DFT results

When an SnS-type monolayer of GeS (at +4% strain along the zigzag axis with the other axis held, relaxed from a polar start) is calculated with r²SCAN+rVV10 (remark: not checked against measurements), the zone-center VBM energy with the top-side vacuum level set to zero is -5.356 eV and the E_CBM(0.77 Γ→Y) − E_vac (top side) is -3.228 eV.
When Ag on Cu's site at the intrinsic stacking fault on (111) in Cu (space group Fm-3m) is calculated with DFT (r2SCAN) (remark: this method missed its lab check), the change in fault energy per 1% of sites, estimated for a dilute random solid solution is -0.6 mJ/m².